First-principles data

Compound; System; Theory; Remark; Result
Pt_5 on NH-terminated TiN(111), NH filling every site of the next N layer; lowest-energy structure found, unreacted with the surface; GGA-PBEsol; "the same calculation in r2SCAN+rVV10 missed its lab check; a larger cell may hold a lower, longer shape; rests on an intact structure that is metastable against reacting with the surface; an idealized termination"; "binding energy per atom against isolated adatoms (positive if bound) 1.56 eV; energy to detach one atom as an isolated adatom 1.96 eV; energy per atom relative to the bulk metal 2.21 eV; energy to split into adsorbed clusters of 3 and 2 atoms 3.03 eV"
Cu6 cluster on Ag(111); lowest-energy structure found, unreacted with the surface; r2SCAN+rVV10; this method missed its lab check; "binding energy per atom against isolated adatoms (positive if bound) 0.51 eV; energy to detach one atom as an isolated adatom 0.71 eV; energy per atom relative to the bulk metal 0.88 eV; binding energy per atom against free atoms (positive if bound) 3.26 eV; energy to split into adsorbed clusters of 4 and 2 atoms 1.16 eV; energy to split into adsorbed clusters of 3 and 3 atoms 1.28 eV"
In2 cluster on Ta(110); lowest-energy structure found, unreacted with the surface; GGA-PBEsol; the same calculation in r2SCAN+rVV10 missed its lab check; "binding energy per atom against isolated adatoms (positive if bound) 0.12 eV; energy to detach one atom as an isolated adatom 0.24 eV; binding energy per atom against free atoms (positive if bound) 3.21 eV"
3-atom Mo cluster on the bare AlN(10-10) surface; lowest-energy structure found, unreacted with the surface; r2SCAN+rVV10; this method missed its lab check; "binding energy per atom against isolated adatoms (positive if bound) 1.36 eV; energy to detach one atom as an isolated adatom 1.80 eV; energy per atom relative to the bulk metal 2.44 eV; binding energy per atom against free atoms (positive if bound) 3.55 eV"
a 6-atom Au cluster on monolayer h-BN; lowest form found, unreacted with the surface; HSE06+D3(BJ)//r2SCAN+rVV10; the same calculation in r2SCAN+rVV10 missed its lab check; "binding energy per atom against isolated adatoms (positive if bound) 1.77 eV; binding energy per atom against free atoms (positive if bound) 2.09 eV; energy to split into adsorbed clusters of 4 and 2 atoms 2.20 eV"
W_3 cluster on the clean Ta-terminated θ-TaN(0001) surface; lowest-energy structure found, unreacted with the surface; GGA-PBEsol; the same calculation in r2SCAN+rVV10 missed its lab check; "binding energy per atom against isolated adatoms (positive if bound) 0.59 eV; energy to detach one atom as an isolated adatom 0.76 eV; energy per atom relative to the bulk metal 1.38 eV; binding energy per atom against free atoms (positive if bound) 7.76 eV"
Mo5 cluster on Ru(0001); lowest-energy structure found, unreacted with the surface; GGA-PBEsol; the same calculation in r2SCAN+rVV10 missed its lab check; "binding energy per atom against isolated adatoms (positive if bound) 0.14 eV; energy to detach one atom as an isolated adatom 0.42 eV; energy per atom relative to the bulk metal 0.87 eV; binding energy per atom against free atoms (positive if bound) 6.25 eV; energy to split into adsorbed clusters of 3 and 2 atoms 0.71 eV"
Mo ad-cluster of 3 atoms on Si(111) with full H termination, one H to each top Si atom; best structure found, including reacted configurations; r2SCAN+rVV10; "this method missed its lab check; it reacts with the surface, and a lower structure may well be missing"; "binding energy per atom against isolated adatoms (positive if bound) 1.13 eV; energy per atom relative to the bulk metal 2.44 eV; binding energy per atom against free atoms (positive if bound) 3.55 eV"
cluster of 4 Ru atoms on a WSe2 monolayer; lowest-energy structure found, unreacted with the surface; rev-vdW-DF2; the same calculation in r2SCAN+rVV10 missed its lab check; "binding energy per atom against isolated adatoms (positive if bound) 1.44 eV; energy to detach one atom as an isolated adatom 2.57 eV; energy per atom relative to the bulk metal 3.20 eV; binding energy per atom against free atoms (positive if bound) 3.96 eV"
Mo2 cluster on Ir(111); lowest-energy structure found, unreacted with the surface; RPBE; the same calculation in r2SCAN+rVV10 missed its lab check; "binding energy per atom against isolated adatoms (positive if bound) -0.07 eV; energy to detach one atom as an isolated adatom -0.13 eV; energy per atom relative to the bulk metal 1.13 eV; binding energy per atom against free atoms (positive if bound) 4.52 eV"
a 5-atom Ni cluster on Mo(110); lowest form found, unreacted with the surface; RPBE; the same calculation in r2SCAN+rVV10 missed its lab check; "binding energy per atom against isolated adatoms (positive if bound) 0.18 eV; energy to detach one atom as an isolated adatom 0.17 eV; energy per atom relative to the bulk metal -0.14 eV; binding energy per atom against free atoms (positive if bound) 4.27 eV; energy to split into adsorbed clusters of 3 and 2 atoms 0.24 eV"
a 2-atom Au cluster on bare tetragonal W2N(001), of the β-Mo2N type; lowest form found, unreacted with the surface; GGA-PBEsol; "the same calculation in r2SCAN+rVV10 missed its lab check; the surface is metastable, as it has a lower form"; "binding energy per atom against isolated adatoms (positive if bound) -0.64 eV; energy to detach one atom as an isolated adatom -1.27 eV; energy per atom relative to the bulk metal 0.17 eV; binding energy per atom against free atoms (positive if bound) 3.56 eV"
a 5-atom Co cluster on bare WC(0001), ending in W; lowest form found, unreacted with the surface; r2SCAN+rVV10; this method missed its lab check; "binding energy per atom against isolated adatoms (positive if bound) 0.16 eV; energy to detach one atom as an isolated adatom 0.48 eV; binding energy per atom against free atoms (positive if bound) 4.60 eV; energy to split into adsorbed clusters of 3 and 2 atoms 0.75 eV"
Mo_2 on clean β-Mo2N(001); lowest-energy structure found, unreacted with the surface; r2SCAN+rVV10; "this method missed its lab check; rests on an intact structure that is metastable against reacting with the surface; the program warned about an electronic state; the slab's magnetism may be an artefact"; "binding energy per atom against isolated adatoms (positive if bound) 0.40 eV; energy to detach one atom as an isolated adatom 0.79 eV; energy per atom relative to the bulk metal 1.99 eV; binding energy per atom against free atoms (positive if bound) 4.00 eV"
Ta_3 on α-Al2O3(0001) with 15.3 μ-OH per nm² (hydroxylated surface); lowest-energy structure found, unreacted with the surface; rev-vdW-DF2; "the same calculation in r2SCAN+rVV10 missed its lab check; rests on an intact structure that is metastable against reacting with the surface"; "binding energy per atom against isolated adatoms (positive if bound) 2.75 eV; energy to detach one atom as an isolated adatom 4.46 eV; energy per atom relative to the bulk metal 4.04 eV; binding energy per atom against free atoms (positive if bound) 4.22 eV"
cluster of 6 Cu atoms on a single layer of 1T-SnS2; lowest-energy structure found, unreacted with the surface; GGA-PBEsol; "the same calculation in r2SCAN+rVV10 missed its lab check; a larger cell may hold a lower, longer shape; rests on an intact structure that is metastable against reacting with the surface"; "binding energy per atom against isolated adatoms (positive if bound) -0.28 eV; energy to detach one atom as an isolated adatom -0.16 eV; energy per atom relative to the bulk metal 1.00 eV; binding energy per atom against free atoms (positive if bound) 3.08 eV; energy to split into adsorbed clusters of 4 and 2 atoms 0.42 eV"